r²SCAN run on La4Pt9Al24 (P-1) finished: La 5d partial density of states at the Fermi level per eV per La atom = 0.40, La 4f partial density of states at the Fermi level per eV per La atom = 0.050, Pt 5d partial density of states at the Fermi level per eV per Pt atom = 0.088, Al 3p partial density of states at the Fermi level per eV per Al atom = 0.15
r2SCAN+rVV10 run on SrY6Te8 (Fm-3m) finished: main component Vzz of the EFG tensor at Sr = 0.00 ×10²¹ V/m², main component Vzz of the EFG tensor at Y = -1.14 ×10²¹ V/m², asymmetry parameter of the electric field gradient at Y = 0.66
r²SCAN run on Sc3Ti2TaN6 (C2/m) finished: Drude plasma energy ħΩ_p = 5.54 eV, r.m.s. Fermi speed = 5.97 ×10⁵ m/s, ρ0 × λ = 10.2 ×10⁻¹⁶ Ω m², min. plasma freq. = 5.19 eV, largest intraband plasma frequency = 5.74 eV, ρλ along the most favorable axis = 9.60 ×10⁻¹⁶ Ω m²
r²SCAN run on KNdW2O8 (C2/m) finished: me* at 2° from the (100) plane normal = 2.4 m_0, electron effective mass along the b axis = 3.5 m_0, effective electron mass at 2° to the c direction = 4.5 m_0
r²SCAN run on LaYRu (P21/c) finished: main component Vzz of the EFG tensor at La = 12.2 ×10²¹ V/m², asymmetry parameter of the electric field gradient at La = 0.52, magnitude of the La quadrupole coupling constant = 61.0 MHz, max. NQR freq. (La) = 12.7 MHz, main component Vzz of the EFG tensor at Y = 8.00 ×10²¹ V/m², asymmetry parameter of the electric field gradient at Y = 0.56
r²SCAN run on Ta8W2Ru (C2/m) finished: Ta 5d electron count per atom (filled states) = 4.0, band center ε_5d − EF of occupied Ta states = -2.09 eV, W 5d electron count per atom (filled states) = 5.1, band center ε_5d − EF of occupied W states = -2.11 eV, Ru 4d electron count per atom (filled states) = 7.2, band center ε_4d − EF of occupied Ru states = -2.85 eV
r²SCAN run on Pd3Au4Zn2 (Immm) finished: electronic density of states at the Fermi level N(EF) = 0.30 per eV per atom
r2SCAN+U run on NiNbO4 (P2/c) finished: me* at 12° from [101] = 0.44 m_0, electron effective mass along the b axis = 0.87 m_0, me* at 6° from [10−1] = 8.0 m_0
r²SCAN run on MnNiP2 (Pmn21) finished: main component Vzz of the EFG tensor at Mn = 2.68 ×10²¹ V/m², asymmetry parameter of the electric field gradient at Mn = 0.93, magnitude of the Mn quadrupole coupling constant = 21.4 MHz, max. NQR freq. (Mn) = 5.73 MHz, main component Vzz of the EFG tensor at Ni = -1.53 ×10²¹ V/m², asymmetry parameter of the electric field gradient at Ni = 0.29
r²SCAN run on Mg3Rh2Ag (Cmmm) finished: 400–700 nm absorption cross section per volume of a sphere in water in the small-particle limit = 23 μm²/μm³, 700–1350 nm absorption cross section per volume of a sphere in water in the small-particle limit = 4.6 μm²/μm³
r²SCAN run on KZnBP2O8 (C2/c) finished: main component Vzz of the EFG tensor at Zn = 2.58 ×10²¹ V/m², asymmetry parameter of the electric field gradient at Zn = 0.45, magnitude of the Zn quadrupole coupling constant = 7.61 MHz, max. NQR freq. (Zn) = 2.20 MHz, main component Vzz of the EFG tensor at B = 0.132 ×10²¹ V/m², asymmetry parameter of the electric field gradient at B = 0.36
r²SCAN run on Am2GeMoO8 (I-4) finished: mh (∥ ab) = 14 m_0, effective hole mass along the crystallographic c axis = 19 m_0